crystal & case & method & remark & quadrupole coupling C_Q of ¹¹⁵In [MHz] \\
\hline
amorphous multicomponent oxide with In, Ga and Zn cations in a mole ratio of 2:1:3 & In atom (bonded to 5 O; to 6 O without the defect; 2.20 Å from the defect) at an O vacancy holding one H (charge -1; as H on metal; the missing O was bonded to 2 In, 1 Ga and 1 Zn; nearest metals In at 1.8 Å, In at 2.2 Å, Ga at 2.4 Å, Zn at 2.8 Å and Zn at 3.4 Å) & HSE06 on r²SCAN geometries & such values missed their lab check, which had only other elements; a learned potential made the glass; it may ionize in a larger cell; metals trap two of the electrons, and in HSE06 such forms are almost never as stable as charge +1; includes a lasting rearrangement of the glass & 246 \\